First-principles data

Crystal	Symmetry	System	Method	Remark	Result
La2UTc2	C2/c	-	r2SCAN+rVV10	-	bulk modulus 67 GPa
monoclinic intermetallic Ca₄Au	C2/m, monoclinic	gap: HSE06	an index that was given by hand	with an index that was given by hand	mask ΔBF between two pitches 10.5 nm; thickness needed to block 193 nm light to OD 3 79 nm; dense L/S contrast of the mask 95.4 %; film refractive index at 193 nm 1.20; film k at 193 nm 1.41
cubic iridium aluminum boride Ir₆Al₂B	Fm3̄m, cubic	-	DFT (r2SCAN)	-	net magnetization 0.00 μB per atom
Fe3Ga2	R-3m	-	DFT (r2SCAN)	-	atomic volume 13.7 A^3/atom
beta-Al2TiO5	Cmcm	-	TASK	-	computed energy band gap 3.82 eV
GaAl7O12	R-3	-	DFT (r2SCAN)	-	bulk modulus 254 GPa
skutterudite Sn3Ir2Te3	R-3	-	DFT (r2SCAN)	-	mass per unit volume 8.97 g cm⁻³; signed distance to the hull of all other phases (positive above) -87 meV per atom; crystal binding energy relative to isolated atoms 4.31 eV/atom
trigonal Ga2 Mg2 S4 Te1	P3̄m1, trigonal	-	Boltzmann equation in r2SCAN+rVV10	-	fractional contribution of intermode tunnelling to κ_ph at T = 300 K from the phonon Boltzmann equation in r2SCAN 2.40 %; mean ratio of phonon line width to phonon frequency at 300 K (DFT-BTE, r2SCAN) 1.99 %
orthorhombic intermetallic MnIr₂	Immm, orthorhombic	-	DFT (r2SCAN)	-	computed energy band gap 0.00 eV
tetragonal strontium iron oxide Sr₂FeO₄	I4/mmm, tetragonal	-	DFT (r2SCAN)	-	mass per unit volume 5.38 g cm⁻³; signed distance to the hull of all other phases (positive above) -22 meV per atom; crystal binding energy relative to isolated atoms 5.32 eV/atom; total DOS at the Fermi energy 0.11 per eV per atom
Li3AuO3	P42/mnm	-	the Bethe-Salpeter equation for an X-ray absorption spectrum (on r2SCAN's bands)	at one of O's 2 sites	BSE-calculated cross-section σ at the first peak of the oxygen K-edge NEXAFS spectrum 2.26 Mb
tetragonal magnesium zinc oxide Mg₃ZnO₄	I4/mmm, tetragonal	-	hybrid DFT (HSE06)	-	computed energy band gap 4.47 eV